low-density non-crystalline InGaZnO4 (mass density 5.53 g/cm³), O atom (bonded to 4 In; 3.57 Å from the defect) at an O vacancy holding one H (charge -1; as H on metal; the missing O was bonded to 1 In and 2 Zn; nearest metals Zn at 1.2 Å, In at 1.9 Å, Zn at 2.1 Å, Ga at 3.1 Å and Zn at 3.7 Å)
functional: DFT (r2SCAN)
remark: not checked against measurements; a learned potential made the glass; metals trap two of the electrons, and in HSE06 such forms are almost never as stable as charge +1; includes a lasting rearrangement of the glass; without the cell's charged background, about 0.2 eV higher per unit of positive charge; with the core hole its sign may differ
initial-state ΔBE(O 1s) vs. the O mean in the defect-free film: -0.32 eV
initial-state ΔBE(O 1s) vs. the same atom without the defect: -0.20 eV